Computed values

Compound, Space group, System, Theory, Remark, Result
trigonal GaBiSe₂Te, P3m1, "+1.6% biaxial strain in (0001), no Poisson relaxation", r2SCAN+D3(BJ), -, electronic DOS in a window of about ±0.2 eV centered on the Fermi energy 0.043 states/eV per atom; elastic strain energy 4.302 meV atom⁻¹; avg. in-plane stress (+ = tension) 1.613 GPa
cubic UPd₄Al intermetallic, F4̄3m, -, rVV10, "doubtful: a missing or small moment may come from starting with too little spin, or none", electronic DOS in a window of about ±0.2 eV centered on the Fermi energy 2.757 states/eV per atom
cubic cadmium rhodium telluride (CdRhTe), F4̄3m, -, HSE06 hybrid DFT, -, electronic DOS in a window of about ±0.2 eV centered on the Fermi energy 0.419 states/eV per atom; average band velocity magnitude at EF 7.451 10⁵ m/s
CaPt6B2, P6/mmm, at 3 GPa, rMS-RPBEl, -, electronic DOS in a window of about ±0.2 eV centered on the Fermi energy 0.294 states/eV per atom
trigonal Co₃AuAl₄ intermetallic, P3m1, -, HSE12, -, electronic DOS in a window of about ±0.2 eV centered on the Fermi energy 0.243 states/eV per atom; spin polarization ratio near the Fermi energy 21.52 %; maximum local spin moment 2.185 Bohr magnetons
monoclinic niobium selenide (Nb₂Se₃), P2₁/m, sheared by +1.5% between the [001] and [010] axes, DFT (PBEsol), -, electronic DOS in a window of about ±0.2 eV centered on the Fermi energy 0.441 states/eV per atom; elastic strain energy 0.762 meV atom⁻¹; σ_shear 0.831 GPa
hexagonal SrIr₃Ga₂ intermetallic, P6/mmm, sheared by +3.38% between the [11̄00] and [112̄0] axes, DFT-LDA, doubtful, electronic DOS in a window of about ±0.2 eV centered on the Fermi energy 0.548 states/eV per atom
orthorhombic Y₄Pt₃Ga intermetallic, Pmm2, +2% (001) biaxial strain, HISS+SOC, -, electronic DOS in a window of about ±0.2 eV centered on the Fermi energy 0.501 states/eV per atom; elastic strain energy 6.450 meV atom⁻¹; avg. in-plane stress (+ = tension) 2.149 GPa
tetragonal uranium rhodium phosphide (URhP₂), P4/nmm, -, HSE06 hybrid DFT, -, electronic DOS in a window of about ±0.2 eV centered on the Fermi energy 0.640 states/eV per atom
cubic AgRu₇ intermetallic, Fm3̄m, keeping the AgAl₇ lattice, vdW-DF, -, electronic DOS in a window of about ±0.2 eV centered on the Fermi energy 1.948 states/eV per atom
B2 IrAl, Pm3̄m, -, r2SCAN+rVV10, -, electronic DOS in a window of about ±0.2 eV centered on the Fermi energy 0.251 states/eV per atom
rhombohedral GeSb (germanium antimonide), R3m, keeping the SiSb lattice, HSE06 hybrid DFT, -, electronic DOS in a window of about ±0.2 eV centered on the Fermi energy 0.036 states/eV per atom
tetragonal rhodium germanide (Rh₈Ge), I4/mmm, +3% (110) biaxial strain, TM, -, electronic DOS in a window of about ±0.2 eV centered on the Fermi energy 1.410 states/eV per atom
trigonal TiV₅ intermetallic, P3̄m1, -, OFR2, -, electronic DOS in a window of about ±0.2 eV centered on the Fermi energy 1.743 states/eV per atom
Sn4GeSiC2, Pm, at 8 GPa, DFT (PBEsol), -, electronic DOS in a window of about ±0.2 eV centered on the Fermi energy 0.270 states/eV per atom
trigonal Cu₅In₂Sn₂ intermetallic, P3̄m1, pressurized to 0.5 GPa, r2SCAN meta-GGA, "doubtful: the average over energy may be far from the value at the Fermi level itself, and can even change the other way", electronic DOS in a window of about ±0.2 eV centered on the Fermi energy 0.286 states/eV per atom